Relaxed structures from a DFT study of Si on Al's site near the interface of amorphous Al2O3 on amorphous SiO2

They can include metastable forms and reference structures, such as a clean host or a free molecule. Learned potentials proposed many of the starting structures, and made any amorphous part.

A periodic cell (Al51O148Si36, charge +3), relaxed in r2SCAN:
235
Lattice="11 0 0 0 11 0 0 0 24.3453" pbc="T T T"
Al 2.415 8.384 0.049
Al 5.363 1.015 0.142
Al 2.493 2.9 0.123
O 2.877 6.345 0.21
Si 7.123 7.392 0.248
O 1.045 1.936 0.368
Si 8.9 5.139 0.422
O 4.216 8.694 0.38
O 4.061 2.15 0.507
Al 5.998 4.791 0.591
O 2.403 10.281 0.595
Al 0.906 0.197 0.754
Al 10.52 2.79 0.839
O 9.434 1.528 1.181
O 7.656 4.34 1.168
O 6.065 6.521 1.188
Al 9.853 7.766 1.232
O 8.09 8.286 1.252
O 9.578 6.029 1.645
Al 3.855 10.01 1.611
O 1.857 7.988 1.7
O 5.121 0.248 1.786
O 2.625 3.669 1.777
Al 2.391 6.318 1.944
O 5.44 4.06 2.086
Al 4.162 2.921 2.175
O 10.919 3.519 2.413
O 0.658 10.878 2.517
Al 8.521 1.253 2.579
O 10.517 8.541 2.607
Al 7.425 9.062 2.829
O 7.517 10.812 2.79
Al 5.434 6.777 2.917
Al 1.27 9.181 2.883
Al 7.12 4.095 3.002
Al 10.323 5.135 2.994
O 1.21 5.52 2.995
O 5.799 8.469 2.957
O 7.082 2.25 3.134
Al 1.511 3.691 3.181
O 3.69 6.408 3.196
O 3.078 9.864 3.179
Al 5.992 0.806 3.277
O 4.32 2.043 3.731
O 8.757 4.395 3.697
Al 0.329 0.848 3.941
O 6.37 5.6 3.925
O 9.62 1.35 3.973
O 1.691 2.001 3.981
O 8.389 8.355 4.095
O 10.166 6.253 4.339
Al 10.203 7.996 4.336
O 2.775 4.005 4.436
O 0.992 8.518 4.518
Al 3.88 10.267 4.675
O 5.554 10.836 4.696
Al 3.017 5.733 4.784
Si 3.123 2.332 4.937
Al 9.43 2.337 5.435
O 10.896 3.296 5.406
Al 9.127 5.176 5.367
O 2.998 0.592 5.532
O 0.275 10.872 5.454
O 3.553 8.816 5.631
O 4.4 5.659 5.812
Al 6.221 5.923 5.754
Al 7.883 8.196 5.807
O 8.007 6.374 6.027
Al 1.871 8.304 5.989
O 8.412 3.626 6.069
O 6.092 7.71 6.138
O 7.991 10.015 6.117
Al 6.525 0.009 6.242
O 2.015 6.562 6.152
O 9.863 8.335 6.185
O 3.503 2.861 6.493
Al 9.719 10.38 6.461
Al 1.622 0.141 6.578
O 6.611 1.651 6.597
O 10.322 5.454 6.726
O 9.537 1.197 6.752
Al 4.731 8.509 6.897
Al 0.029 3.899 7.028
O 6.116 4.563 6.987
Al 7.139 3.154 7.164
Al 4.357 4.491 7.232
O 1.707 9.52 7.35
O 5.606 9.977 7.266
O 1.628 4.189 7.633
Al 9.846 6.91 7.614
O 1.304 1.434 7.699
Al 1.876 5.909 7.895
O 10.146 10.452 8.206
Al 2.558 2.743 8.255
Al 10.542 1.287 8.354
O 10.167 3.091 8.373
O 3.588 5.78 8.367
O 0.489 6.974 8.442
O 8.769 8.105 8.509
O 3.991 8.718 8.526
O 4.304 3.394 8.775
O 8.762 5.679 8.752
O 7.38 3.298 8.953
Al 2.437 9.396 9.023
Al 5.708 9.584 9.009
Al 8.943 9.691 9.235
O 7.326 10.355 9.341
Al 9.011 4.024 9.352
Al 7.756 6.973 9.392
O 6.218 7.88 9.598
O 5.059 0.099 9.707
Al 5.797 3.603 9.773
O 1.925 2.729 9.929
O 2.445 10.873 9.968
O 1.739 5.475 10.122
O 10.858 1.016 10.191
Al 3.681 5.395 10.194
Al 0.669 6.912 10.23
O 1.893 8.231 10.32
O 5.546 5.243 10.357
Al 6.665 0.642 10.51
Al 1.605 1.246 10.842
O 8.308 1.221 10.885
O 9.849 4.138 10.887
O 9.508 9.87 10.858
O 5.91 2.394 11.071
O 7.76 6.714 11.129
O 10.287 7.274 11.149
Al 4.043 10.849 11.12
Si 9.666 0.426 11.217
Al 1.467 3.959 11.241
O 3.998 6.901 11.152
Al 5.855 6.95 11.207
O 3.288 4.175 11.645
Si 2.922 8.022 11.648
O 3.693 9.352 11.904
O 5.816 10.927 11.941
O 3.091 1.003 12.067
Si 9.039 7.074 12.137
O 0.937 2.393 12.201
O 7.616 3.974 12.152
Si 9.191 4.284 12.371
O 0.889 5.031 12.538
Si 6.44 2.982 12.555
O 10.182 0.638 12.728
O 1.974 7.419 12.785
O 6.034 7.79 12.755
O 9.264 5.751 13.027
O 8.579 8.254 13.131
Si 3.707 4.047 13.245
Si 10.788 2.022 13.337
O 5.316 3.914 13.255
O 9.735 3.214 13.419
Si 6.106 0.275 13.5
O 6.867 1.723 13.479
Si 1.636 6.015 13.561
Si 3.252 1.129 13.708
Si 7.088 8.442 13.792
O 3.129 2.72 13.986
O 3.065 5.331 14.002
O 6.913 10.043 14.113
O 4.669 0.529 14.186
O 2.141 0.234 14.444
O 0.66 6.392 14.763
O 0.169 1.763 14.872
O 7.019 7.74 15.245
Si 1.076 0.644 15.598
O 0.252 10.38 16.128
Si 10.982 6.524 16.206
O 9.8 5.437 16.449
O 10.343 7.999 16.429
O 1.85 1.299 16.831
Si 6.862 7.859 16.843
Si 10.692 9.353 17.239
O 1.145 6.29 17.291
O 5.4 7.304 17.258
O 7.089 9.429 17.3
O 7.801 6.742 17.548
O 8.141 1.198 17.606
O 1.717 3.744 17.671
Si 8.832 5.52 17.753
O 3.191 8.305 17.927
O 8.175 4.026 17.958
O 9.443 9.989 18.026
Si 1.887 2.22 18.133
Si 7.961 10.598 18.073
Si 1.872 5.237 18.253
O 3.43 5.683 18.288
Si 4.22 7.106 18.313
O 0.711 9.005 18.433
Si 8.004 2.532 18.588
O 3.311 2.008 18.88
O 9.731 6.055 19.003
Si 2.199 8.999 18.995
O 0.755 1.72 19.216
O 6.529 2.287 19.255
O 2.641 10.508 19.254
O 7.298 10.765 19.558
O 1.122 5.234 19.704
O 9.06 2.447 19.846
Si 3.341 0.78 19.935
O 4.715 7.281 19.863
Si 6.341 0.937 20.16
O 4.841 0.39 20.256
Si 10.686 5.738 20.273
O 2.324 8.12 20.357
Si 0.81 1.394 20.815
O 9.75 4.705 21.091
Si 3.66 7.532 21.073
O 2.386 1.198 21.207
Si 9.588 3.133 21.224
O 10.946 0.127 21.317
O 10.998 6.839 21.382
O 0.079 2.603 21.604
O 6.642 1.34 21.673
O 3.367 6.207 21.937
O 4.277 8.647 22.073
O 9.924 8.979 22.124
O 8.57 2.836 22.442
Si 0.017 7.87 22.603
Si 10.098 10.517 22.568
O 8.669 0.225 22.785
Si 7.716 1.521 22.848
O 1.52 8.362 22.936
O 2.463 4.079 23.255
Si 3.422 5.362 23.307
Si 5.069 9.138 23.357
O 5.17 10.709 23.414
O 6.472 8.335 23.499
O 4.943 4.886 23.622
O 8.005 6.207 23.888
O 10.476 7.37 24.043
O 10.828 10.489 23.994
O 6.881 1.769 24.206
O 10.007 4.156 24.226

A periodic cell (Al51O148Si36, net moment 1 μB), relaxed in r2SCAN:
235
Lattice="11 0 0 0 11 0 0 0 24.3453" pbc="T T T"
Al 2.393 8.424 0.037
Al 5.372 1.011 0.136
Al 2.502 2.903 0.108
O 2.874 6.351 0.194
Si 7.134 7.403 0.237
O 1.048 1.948 0.344
Si 8.903 5.147 0.412
O 4.203 8.697 0.355
O 4.079 2.161 0.478
Al 5.998 4.801 0.587
O 2.409 10.301 0.591
Al 0.902 0.212 0.753
Al 10.521 2.8 0.83
O 7.656 4.344 1.146
O 9.444 1.533 1.168
O 6.076 6.532 1.174
Al 9.866 7.762 1.225
O 8.103 8.302 1.231
O 9.557 6.035 1.645
Al 3.86 10.002 1.617
O 1.863 8.013 1.69
O 5.12 0.247 1.775
O 2.635 3.663 1.755
Al 2.389 6.339 1.927
O 5.44 4.073 2.078
Al 4.173 2.919 2.163
O 10.922 3.522 2.402
O 0.655 10.891 2.514
Al 8.524 1.267 2.564
O 10.517 8.546 2.6
Al 7.427 9.076 2.812
O 7.518 10.823 2.772
Al 5.439 6.792 2.909
O 5.793 8.491 2.908
Al 1.262 9.194 2.888
Al 7.13 4.106 3.007
Al 10.308 5.135 2.994
O 1.206 5.528 2.951
O 7.079 2.256 3.112
Al 1.517 3.706 3.155
O 3.694 6.423 3.174
O 3.072 9.875 3.18
Al 5.99 0.816 3.271
O 4.327 2.051 3.726
O 8.763 4.369 3.692
Al 0.327 0.872 3.94
O 6.371 5.617 3.913
O 9.615 1.361 3.962
O 1.699 2.016 3.957
O 8.38 8.362 4.079
O 10.169 6.258 4.325
Al 10.197 7.99 4.333
O 2.78 4.022 4.41
O 0.983 8.531 4.517
Al 3.87 10.286 4.68
O 5.55 10.841 4.688
Al 3.021 5.75 4.767
Si 3.12 2.353 4.929
Al 9.416 2.357 5.422
O 10.898 3.283 5.413
Al 9.132 5.183 5.354
O 2.995 0.617 5.532
O 0.271 10.896 5.453
O 3.544 8.831 5.629
Al 6.218 5.929 5.747
O 4.396 5.661 5.805
Al 7.877 8.205 5.794
O 8.002 6.381 6.018
Al 1.863 8.313 5.989
O 8.392 3.637 6.069
O 2.003 6.564 6.126
O 6.083 7.721 6.11
O 7.976 10.027 6.107
Al 6.511 0.021 6.246
O 9.842 8.342 6.177
Al 9.704 10.399 6.447
O 3.484 2.891 6.491
Al 1.618 0.159 6.582
O 6.563 1.66 6.62
O 9.506 1.212 6.741
O 10.315 5.46 6.724
Al 4.718 8.5 6.897
Al 0.012 3.909 7.024
O 6.107 4.58 7
Al 7.124 3.159 7.161
Al 4.347 4.504 7.231
O 5.595 9.974 7.261
O 1.69 9.532 7.35
Al 9.82 6.894 7.614
O 1.284 1.448 7.708
O 1.605 4.203 7.651
Al 1.861 5.929 7.858
O 10.125 10.463 8.193
Al 10.511 1.296 8.34
Al 2.537 2.758 8.26
O 10.15 3.1 8.375
O 3.565 5.785 8.37
O 0.468 6.962 8.449
O 8.761 8.105 8.518
O 3.985 8.73 8.539
O 4.287 3.404 8.782
O 8.733 5.682 8.754
O 7.364 3.299 8.96
Al 2.421 9.396 9.016
Al 5.697 9.589 9.006
Al 8.929 9.697 9.23
Al 8.993 4.032 9.348
O 7.313 10.374 9.321
Al 7.739 6.979 9.399
O 6.211 7.895 9.626
O 5.042 0.101 9.712
Al 5.78 3.608 9.775
O 1.913 2.738 9.943
O 2.42 10.868 9.981
O 10.827 1.031 10.184
Al 3.661 5.404 10.195
O 1.732 5.477 10.171
Al 0.658 6.907 10.228
O 1.877 8.233 10.325
O 5.526 5.242 10.374
Al 6.657 0.638 10.501
Al 1.574 1.246 10.827
O 9.512 9.863 10.842
O 8.281 1.223 10.918
O 9.819 4.138 10.893
O 5.887 2.397 11.079
O 7.752 6.7 11.136
Al 4.016 10.836 11.115
Si 9.639 0.411 11.207
O 3.988 6.911 11.153
Al 5.849 6.957 11.222
O 10.287 7.245 11.167
Al 1.464 3.963 11.268
O 3.287 4.169 11.665
Si 2.901 8.019 11.652
O 3.649 9.359 11.933
O 5.801 10.917 11.938
O 3.089 1.01 12.067
Si 9.03 7.058 12.14
O 0.925 2.368 12.204
O 7.593 3.973 12.177
Si 9.172 4.278 12.378
Si 6.423 2.971 12.559
O 0.884 4.959 12.61
O 10.168 0.616 12.723
O 1.962 7.39 12.784
O 6.008 7.768 12.783
O 9.245 5.739 13.045
O 8.571 8.244 13.13
Si 10.766 2.003 13.322
O 5.304 3.893 13.285
Si 3.696 4.043 13.26
O 9.705 3.187 13.413
Si 6.091 0.258 13.494
O 6.846 1.71 13.488
Si 1.624 5.989 13.57
Si 3.242 1.124 13.702
Si 7.079 8.421 13.79
O 3.116 2.711 14.003
O 3.069 5.329 14.026
O 6.898 10.028 14.113
O 4.655 0.515 14.189
O 2.13 0.23 14.445
O 0.672 6.407 14.783
O 0.144 1.75 14.864
O 7.042 7.735 15.255
Si 1.063 0.645 15.593
O 0.249 10.381 16.136
Si 10.976 6.532 16.215
O 10.334 8.005 16.438
O 9.796 5.443 16.453
O 1.836 1.32 16.817
Si 6.864 7.853 16.849
O 5.395 7.296 17.238
O 1.134 6.301 17.307
O 7.082 9.43 17.302
Si 10.684 9.355 17.25
O 8.145 1.203 17.603
O 7.798 6.745 17.573
O 1.717 3.755 17.67
Si 8.839 5.534 17.767
O 3.201 8.334 17.914
O 8.188 4.031 17.971
O 9.441 9.997 18.036
Si 1.876 2.229 18.128
Si 7.958 10.601 18.07
Si 1.863 5.247 18.265
O 3.42 5.7 18.286
Si 4.216 7.125 18.294
O 0.712 9.008 18.434
Si 8.009 2.532 18.596
O 3.308 2.011 18.858
O 9.754 6.074 19
Si 2.202 9.003 18.987
O 0.754 1.721 19.21
O 6.526 2.297 19.245
O 2.633 10.515 19.258
O 7.289 10.774 19.55
O 1.118 5.222 19.715
O 4.722 7.289 19.844
Si 3.337 0.79 19.925
O 9.061 2.43 19.852
O 4.839 0.408 20.238
Si 6.342 0.955 20.159
Si 10.678 5.735 20.287
O 2.33 8.116 20.339
Si 0.806 1.396 20.816
O 9.729 4.703 21.083
Si 3.665 7.537 21.058
O 2.393 1.226 21.195
Si 9.588 3.132 21.231
O 10.982 0.103 21.302
O 0.007 6.831 21.392
O 0.084 2.61 21.593
O 6.644 1.331 21.671
O 3.383 6.209 21.919
O 4.296 8.654 22.044
O 9.922 8.966 22.137
O 8.575 2.834 22.45
Si 0.026 7.87 22.612
Si 10.118 10.504 22.553
O 8.69 0.223 22.748
Si 7.73 1.51 22.835
O 1.532 8.374 22.911
O 2.483 4.082 23.235
Si 3.429 5.374 23.3
Si 5.065 9.143 23.345
O 5.161 10.713 23.398
O 6.471 8.342 23.488
O 4.955 4.907 23.606
O 8.016 6.221 23.87
O 10.847 10.496 23.981
O 10.518 7.349 24.057
O 6.898 1.741 24.199
O 10.019 4.174 24.221

A periodic cell (Al51O148Si36, charge +3), relaxed in r2SCAN:
235
Lattice="11 0 0 0 11 0 0 0 24.3453" pbc="T T T"
Al 5.413 1.094 0.024
Al 2.473 2.877 0.051
O 3.809 9.038 0.223
O 0.908 2.102 0.262
O 3.059 6.187 0.329
Si 6.997 7.504 0.26
O 4.129 2.246 0.354
Si 8.749 5.259 0.379
Al 5.877 4.888 0.607
O 2.253 10.88 0.785
Al 10.473 2.939 0.854
Al 0.529 0.543 1.098
O 7.539 4.427 1.131
O 5.96 6.612 1.209
Al 9.829 7.841 1.191
O 8.041 8.365 1.219
O 9.752 1.419 1.371
O 1.718 8.348 1.537
O 9.4 6.135 1.617
Al 3.713 10.268 1.558
O 5.125 0.348 1.696
O 2.606 3.499 1.76
Al 2.337 6.696 1.802
Al 4.181 2.863 2.062
O 5.362 4.107 2.098
O 10.859 3.558 2.492
O 1.058 5.668 2.455
Al 8.572 1.215 2.634
O 10.453 8.639 2.597
O 7.515 10.807 2.72
O 0.571 0.101 2.845
Al 7.438 9.061 2.843
Al 10.249 5.23 2.874
Al 5.349 6.866 2.934
Al 1.191 9.395 2.935
O 7.104 2.271 2.997
Al 7.074 4.142 2.958
O 5.797 8.532 3.034
Al 1.522 3.891 3.056
Al 6.027 0.821 3.188
O 3.565 6.686 3.189
O 3.079 9.946 3.159
O 4.359 2.014 3.637
O 8.697 4.463 3.656
O 6.305 5.66 3.904
O 1.802 2.16 4.027
O 8.392 8.313 4.101
O 9.4 1.213 4.163
Al 0.22 1.215 4.31
O 10.246 6.24 4.29
Al 10.222 7.989 4.303
O 2.204 4.571 4.467
O 1.015 8.534 4.485
Al 3.978 10.174 4.614
O 5.605 10.874 4.653
Al 2.995 6.029 4.816
Si 3.22 2.089 4.86
Al 9.154 5.15 5.302
O 3.076 0.516 5.527
O 10.814 2.652 5.544
O 3.579 8.782 5.604
O 0.311 10.885 5.595
Al 9.046 2.043 5.689
Al 6.213 5.939 5.724
O 4.384 5.766 5.802
Al 7.94 8.152 5.823
O 8.059 6.336 6.042
Al 1.844 8.387 6.004
O 3.628 2.989 6.12
O 8.502 3.662 6.14
O 7.074 1.642 6.25
O 2.007 6.689 6.236
O 6.149 7.714 6.17
O 9.931 8.274 6.17
O 8.063 9.937 6.156
Al 6.633 10.964 6.167
Al 1.691 0.14 6.638
O 10.424 5.291 6.621
Al 9.813 10.229 6.574
O 6.057 4.51 6.88
Al 4.762 8.519 6.88
O 9.484 0.992 7.017
Al 0.01 3.672 6.951
Al 7.138 3.182 7.106
Al 4.282 4.442 7.1
O 5.621 10.036 7.221
O 1.781 9.531 7.384
O 1.62 4.059 7.573
Al 9.833 6.714 7.571
O 1.39 1.379 7.805
Al 1.8 5.816 7.813
O 10.283 10.258 8.321
Al 2.485 2.726 8.425
O 10.204 2.977 8.409
O 3.499 5.62 8.357
O 0.432 6.825 8.444
Al 10.584 1.157 8.47
O 8.798 7.991 8.483
O 4.046 8.709 8.511
O 4.277 3.197 8.609
O 8.744 5.545 8.693
O 7.328 3.205 8.889
Al 2.49 9.377 9.047
Al 5.756 9.542 8.978
Al 9.015 3.905 9.343
Al 7.766 6.867 9.344
Al 8.99 9.556 9.289
O 7.377 10.278 9.333
O 6.24 7.799 9.528
O 5.098 0.035 9.705
Al 5.724 3.5 9.706
O 1.888 2.698 10.05
O 2.478 10.854 10
O 1.699 5.413 10.204
Al 3.607 5.361 10.205
Al 0.652 6.855 10.213
O 10.879 0.919 10.284
O 5.468 5.141 10.279
O 1.889 8.18 10.275
Al 6.695 0.565 10.511
Al 1.614 1.185 10.941
O 8.32 1.163 10.909
O 9.865 4.061 10.883
O 9.487 9.79 10.93
O 5.881 2.329 11.035
O 7.74 6.601 11.082
O 3.994 6.868 11.1
Al 5.844 6.885 11.129
O 10.256 7.197 11.117
Al 4.067 10.81 11.13
Si 9.654 0.341 11.288
Al 1.419 3.925 11.338
Si 2.912 7.975 11.617
O 3.267 4.144 11.675
O 3.668 9.309 11.886
O 5.812 10.88 11.943
O 3.114 0.959 12.107
O 7.608 3.901 12.069
Si 9.01 6.983 12.102
O 0.926 2.321 12.284
Si 9.173 4.207 12.355
Si 6.425 2.936 12.51
O 6.006 7.77 12.649
O 0.862 4.932 12.668
O 1.959 7.344 12.728
O 10.156 0.569 12.804
O 9.233 5.674 13.009
O 8.546 8.169 13.088
O 5.333 3.897 13.223
Si 3.722 4.031 13.262
Si 10.754 1.968 13.393
O 9.67 3.135 13.421
Si 6.108 0.228 13.501
O 6.848 1.687 13.455
Si 1.64 5.982 13.588
Si 3.273 1.106 13.747
Si 7.048 8.38 13.716
O 3.176 2.698 14.019
O 3.087 5.32 14.021
O 6.92 9.98 14.078
O 4.681 0.471 14.212
O 2.142 0.245 14.49
O 0.699 6.462 14.781
O 0.155 1.771 14.931
O 6.913 7.623 15.139
Si 1.071 0.648 15.64
O 0.222 10.379 16.11
Si 0.012 6.523 16.222
O 9.827 5.422 16.405
O 10.395 7.986 16.526
Si 6.847 7.807 16.739
O 1.841 1.271 16.894
O 7.157 9.388 17.065
O 1.172 6.229 17.288
O 5.393 7.329 17.263
Si 10.711 9.383 17.27
O 7.786 6.685 17.43
O 8.133 1.176 17.558
Si 8.82 5.474 17.684
O 1.718 3.695 17.823
O 8.146 3.987 17.879
O 3.19 8.332 17.945
Si 7.933 10.554 17.933
O 9.427 9.976 18.03
Si 1.929 2.155 18.22
Si 1.886 5.222 18.304
O 3.443 5.683 18.288
Si 4.215 7.117 18.318
O 0.778 9.199 18.459
Si 8.074 2.5 18.56
O 3.389 1.958 18.898
O 9.701 6.01 18.943
Si 2.247 9.053 19.048
O 0.858 1.582 19.326
O 7.103 10.597 19.321
O 6.719 2.23 19.434
O 2.847 10.469 19.48
O 9.262 2.502 19.691
O 1.124 5.331 19.741
O 4.697 7.269 19.87
Si 3.457 0.839 20.068
Si 6.489 0.808 20.2
Si 10.647 5.797 20.24
O 2.279 8.058 20.331
O 4.945 0.6 20.527
Si 0.917 1.396 20.947
Si 9.628 3.162 21.136
O 9.808 4.737 21.105
Si 3.634 7.55 21.076
O 2.51 1.342 21.315
O 10.826 7.012 21.262
O 0.28 0.056 21.591
O 7.196 0.714 21.63
O 0.064 2.581 21.622
O 4.237 8.761 21.948
O 3.356 6.267 21.987
O 8.464 2.891 22.224
O 9.822 9.103 22.316
Si 10.918 7.906 22.576
Si 7.915 1.496 22.818
Si 10.324 10.546 22.792
O 1.423 8.45 22.866
O 9.186 0.58 23.202
O 2.481 4.101 23.213
Si 3.463 5.373 23.324
Si 4.854 9.287 23.308
O 5.063 10.851 23.282
O 5.006 4.881 23.512
O 6.229 8.472 23.627
O 7.864 6.333 23.85
O 10.453 7.315 24.017
O 6.974 1.753 24.099
O 9.826 4.211 24.238
Al 1.854 9.275 24.324
O 0.094 10.269 24.251

A periodic cell (Al51O148Si36, net moment 1 μB), relaxed in r2SCAN:
235
Lattice="11 0 0 0 11 0 0 0 24.3453" pbc="T T T"
Al 2.479 2.858 0.011
Al 1.878 9.221 0.002
Al 5.414 1.084 0.055
O 0.909 2.069 0.226
O 3.825 9.02 0.239
O 3.022 6.16 0.341
Si 7.013 7.498 0.254
O 4.138 2.244 0.355
Si 8.771 5.246 0.383
Al 5.882 4.884 0.6
Al 10.482 2.931 0.825
O 2.25 10.836 0.794
Al 0.528 0.523 1.096
O 7.551 4.432 1.135
O 5.979 6.604 1.192
Al 9.843 7.825 1.183
O 8.064 8.362 1.201
O 9.741 1.427 1.354
O 9.465 6.106 1.611
O 1.725 8.296 1.56
Al 3.718 10.243 1.592
O 5.108 0.35 1.718
O 2.582 3.5 1.69
Al 2.341 6.635 1.843
Al 4.159 2.896 2.078
O 5.36 4.125 2.089
O 10.875 3.595 2.424
Al 8.554 1.243 2.623
O 10.453 8.618 2.588
O 1.167 5.637 2.729
O 7.499 10.835 2.715
O 0.528 0.073 2.831
Al 7.438 9.09 2.815
Al 10.274 5.224 2.922
Al 5.377 6.88 2.92
O 5.803 8.549 2.933
Al 1.183 9.383 2.939
O 7.083 2.288 2.982
Al 1.546 3.839 3.039
Al 7.074 4.154 2.974
Al 5.993 0.857 3.213
O 3.611 6.639 3.183
O 3.045 9.959 3.178
O 4.314 2.081 3.677
O 8.705 4.441 3.671
O 6.314 5.676 3.904
O 1.687 2.168 3.971
O 8.377 8.341 4.079
O 9.381 1.257 4.151
Al 0.189 1.2 4.305
O 2.796 4.16 4.311
O 10.196 6.264 4.309
Al 10.2 8.004 4.31
O 0.972 8.563 4.498
Al 3.061 5.848 4.731
Al 3.865 10.359 4.66
O 5.562 10.899 4.658
Si 3.111 2.441 4.856
Al 9.122 5.168 5.31
O 2.971 0.664 5.512
O 10.792 2.698 5.555
O 3.569 8.873 5.587
O 0.245 10.899 5.597
Al 9.041 2.072 5.695
Al 6.204 5.957 5.731
O 4.392 5.746 5.823
Al 7.913 8.176 5.797
O 8.024 6.356 6.042
Al 1.886 8.337 5.95
O 1.988 6.584 6.061
O 6.122 7.75 6.115
O 8.033 9.96 6.129
Al 6.61 0.001 6.154
O 7.04 1.68 6.226
O 8.497 3.684 6.186
O 9.872 8.273 6.18
O 3.513 2.956 6.393
Al 1.658 0.149 6.615
O 10.398 5.325 6.625
Al 9.77 10.261 6.583
Al 4.757 8.576 6.846
O 6.072 4.544 6.929
O 9.419 1.012 7.033
Al 10.929 3.692 6.984
Al 7.122 3.186 7.135
Al 4.309 4.49 7.187
O 5.629 10.069 7.231
O 1.752 9.499 7.342
O 1.536 4.09 7.589
Al 9.817 6.757 7.563
Al 1.774 5.83 7.713
O 1.328 1.371 7.805
Al 2.503 2.729 8.307
O 3.453 5.688 8.339
O 10.268 10.265 8.318
O 10.164 2.983 8.439
O 0.45 6.849 8.406
Al 10.55 1.161 8.457
O 8.799 8.002 8.518
O 4.046 8.736 8.495
O 4.273 3.318 8.729
O 8.744 5.563 8.698
O 7.322 3.217 8.927
Al 2.467 9.37 9.004
Al 5.754 9.557 8.978
Al 7.747 6.875 9.346
Al 8.991 9.569 9.307
O 7.377 10.295 9.342
Al 8.993 3.927 9.357
O 6.234 7.826 9.562
O 5.097 0.054 9.712
Al 5.737 3.528 9.765
O 1.908 2.704 9.99
O 2.469 10.835 9.987
O 1.7 5.414 10.235
Al 3.602 5.355 10.175
Al 0.659 6.848 10.181
O 10.861 0.933 10.276
O 5.484 5.177 10.317
O 1.881 8.184 10.267
Al 6.699 0.569 10.517
Al 1.609 1.196 10.871
O 9.818 4.072 10.901
O 9.5 9.792 10.94
O 8.309 1.169 10.956
O 5.891 2.341 11.084
O 7.75 6.603 11.087
O 3.98 6.869 11.089
Al 5.837 6.895 11.145
O 10.279 7.182 11.117
Al 4.048 10.791 11.112
Si 9.651 0.339 11.29
Al 1.45 3.919 11.318
Si 2.897 7.971 11.607
O 3.289 4.126 11.68
O 3.645 9.307 11.905
O 5.809 10.867 11.945
O 3.113 0.957 12.086
Si 9.023 6.99 12.094
O 0.938 2.313 12.247
O 7.594 3.918 12.175
Si 9.171 4.222 12.384
Si 6.426 2.918 12.563
O 0.883 4.883 12.686
O 1.961 7.329 12.732
O 5.988 7.733 12.687
O 10.168 0.573 12.806
O 9.25 5.692 13.025
O 8.548 8.171 13.081
O 5.319 3.854 13.288
Si 3.712 4.013 13.269
Si 10.777 1.974 13.367
O 9.695 3.142 13.432
Si 6.099 0.2 13.502
O 6.848 1.655 13.495
Si 1.642 5.958 13.577
Si 3.263 1.09 13.722
Si 7.05 8.346 13.722
O 3.145 2.678 14.019
O 3.094 5.308 14.031
O 6.895 9.948 14.093
O 4.668 0.461 14.206
O 2.144 0.22 14.482
O 0.72 6.443 14.789
O 0.185 1.778 14.91
O 6.959 7.595 15.153
Si 1.077 0.645 15.626
O 0.216 10.387 16.107
Si 0.022 6.51 16.223
O 9.835 5.416 16.403
O 10.41 7.982 16.514
Si 6.862 7.781 16.748
O 1.843 1.268 16.885
O 7.162 9.372 17.068
O 1.17 6.23 17.307
O 5.407 7.294 17.259
Si 10.722 9.375 17.265
O 7.807 6.686 17.472
O 8.14 1.165 17.552
Si 8.841 5.477 17.691
O 1.746 3.695 17.81
O 8.166 3.98 17.883
O 3.226 8.352 17.939
Si 7.942 10.534 17.926
O 9.441 9.971 18.032
Si 1.94 2.155 18.211
Si 1.899 5.223 18.312
O 3.45 5.691 18.297
Si 4.231 7.127 18.321
O 0.796 9.193 18.445
Si 8.089 2.49 18.558
O 3.401 1.946 18.883
O 9.736 6.001 18.945
Si 2.265 9.037 19.04
O 0.871 1.589 19.322
O 7.114 10.591 19.314
O 6.729 2.221 19.426
O 2.84 10.466 19.48
O 9.275 2.479 19.687
O 1.139 5.292 19.752
O 4.711 7.277 19.876
Si 3.46 0.828 20.059
Si 6.498 0.799 20.194
Si 10.668 5.777 20.248
O 2.289 8.047 20.32
O 4.951 0.594 20.511
Si 0.93 1.394 20.945
Si 9.63 3.147 21.133
O 9.806 4.721 21.099
Si 3.637 7.547 21.081
O 2.523 1.351 21.303
O 10.855 6.986 21.274
O 0.301 0.051 21.587
O 7.196 0.692 21.623
O 0.069 2.573 21.616
O 3.36 6.271 21.999
O 4.241 8.764 21.954
O 8.455 2.869 22.203
O 9.85 9.089 22.292
Si 10.948 7.896 22.583
Si 7.917 1.474 22.812
Si 10.344 10.527 22.787
O 1.442 8.461 22.866
O 9.197 0.564 23.171
O 2.498 4.071 23.168
Si 3.447 5.361 23.338
Si 4.859 9.277 23.322
O 5.079 10.841 23.299
O 5.004 4.888 23.511
O 6.243 8.459 23.611
O 7.892 6.329 23.853
O 10.466 7.303 24.012
O 6.981 1.73 24.093
O 9.817 4.189 24.193
O 0.082 10.251 24.252
